Simulation summary

formula & space group & case & theory & work function [eV] \\
\hline
(110) Y2SbTe surface & P4/mmm & - & r²SCAN & 3.18 \\
Ca3Al4Si6 & P-3m1 & (10-11) surface & r²SCAN & 3.24 \\
(100) Hf2AlGe3 surface & Amm2 & - & r²SCAN & 4.37 \\
HfZr2C2 & C2/c & (11-1) surface & r²SCAN & 3.37 \\
(105) TbFe2Ge2 surface & I4/mmm & - & r²SCAN & 3.80 \\
(110) Pd5Te surface & C2/m & - & r2SCAN+rVV10 & 4.92 \\
(201) ZrCoGe surface & Pnma & - & r²SCAN & 3.86 \\
(11-20) ThHg6 surface & R-3 & - & r²SCAN & 4.06 \\
(310) antiperovskite Co3InN surface & - & - & r²SCAN & 4.28 \\
(111) L12 Cu3Al surface & - & - & r²SCAN & 4.86 \\
(311) Mn3Pd20P6 surface & Fm-3m & - & r²SCAN & 4.62 \\
(20-1) LaNb2O6 surface & C2/m & - & r²SCAN & 3.51 \\
(0001) Ti3C2P surface & P6_3/mmc & - & r²SCAN & 4.96 \\
(120) LiSc4Ge4 surface & Pnma & - & r²SCAN & 3.65 \\
(10-10) D019 MoIr3 surface & - & - & r²SCAN & 5.19 \\
(041) Hf2ZnN surface & Cmcm & - & r²SCAN & 4.03 \\
kullerudite (NiSe2) & - & (120) surface, spin-paired calculation & GGA-PBEsol & 5.07 \\
(101) Sc3Se2S2 surface & C2/m & - & r²SCAN & 3.73 \\
Ag6VF12 & R-3 & (0001) surface & r²SCAN & 6.34 \\
MgAg2Au3 & Cmmm & (010) surface & r²SCAN & 4.37 \\
(103) LaCu2In2 surface & P4/nmm & - & r2SCAN+rVV10 & 3.94 \\
(010) Ti3CN2 surface & Immm & - & r²SCAN & 3.11 \\
(103) YIr2Si2 surface & I4/mmm & - & r²SCAN & 4.33 \\
Ta4Ru & I4/m & (310) surface & r²SCAN & 4.67 \\